1. Bi2Si2O7 in C2/m: r2SCANh total magnetic moment per atom 0.00 μ_B/atom